Simulation summary

triclinic Si2GeN4 (P1) was studied in GGA-PBE (remark: doubtful: it includes the strain energy of another functional's geometry), where its excess enthalpy over a mechanical mixture of P31c Ge3N4 and P31c Si3N4 equals 6.732 meV/atom.